According to GLLB-SC, α-Ga$_{4}$GeO$_{8}$ (shear strain of +6.75% between the [010] and [001] directions) has a direction-averaged hole mass m$_{h}$ (harmonic mean) of 3.640 mₑ.

According to DFT-PBE, SnGeO$_{4}$ in P2$_{1}$/c, monoclinic ((001) biaxial strain, ε = +1%) has a direction-averaged hole mass m$_{h}$ (harmonic mean) of 1.563 mₑ, an E$_{strain}$ of 1.747 meV atom⁻¹ and an average in-plane stress (σ$_{xx}$ + σ$_{yy}$)/2 (tensile > 0) of 2.783 GPa.

At the RPBE level, Pb$_{2}$HfTiO$_{6}$ in I4mm, tetragonal ((100) biaxial strain, ε = -1%) shows a direction-averaged hole mass m$_{h}$ (harmonic mean) of 0.515 mₑ.

According to DFT-PBE, HfZrSi$_{2}$N$_{4}$O$_{2}$ in P1, triclinic has a direction-averaged hole mass m$_{h}$ (harmonic mean) of 1.421 mₑ.